* thermal atomic layer deposition of iridium on Ir(100) from the CpIr(CO)₂ precursor and H2O co-reactant, doses: 10 Pa for 2 s then 100 Pa for 10 s, with 5 s purges: a mean-field microkinetic model on rev-vdW-DF2 (worse than guessing on published processes) (remark: this model missed its lab check; the precursor already loosens a ligand as it lands; the model has no sink for the precursor's carbon, so any that stays limits growth; rests on which adsorbates are assumed to crowd each other; the precursor may go on decomposing, so the real window may end far lower; the film may be impure; near this end, the cycles swing, perhaps falsely, and their mean is taken) minimum ALD-window substrate temperature (50–400 °C scanned) 250 °C
* MoSi2 thermal ALD using MoI4 as the first precursor and SiH3N(CH3)2 as the second, on the Mo/Si-terminated tetragonal MoSi2(110) substrate, doses: 10 Pa for 2 s then 100 Pa for 10 s, with 5 s purges: a mean-field microkinetic model on rev-vdW-DF2 (worse than guessing on published processes) (remark: this model missed its lab check; growth from the precursor alone may be false; some by-products' volatility is assumed; saturation is unsure, as dense layers rebuild the surface; rests on which adsorbates are assumed to crowd each other; by-products leave only because the model's crowding weakens their binding) minimum ALD-window substrate temperature (50–400 °C scanned) 325 °C, upper temperature limit of the ALD window (scanned from 50 to 400 °C) 350 °C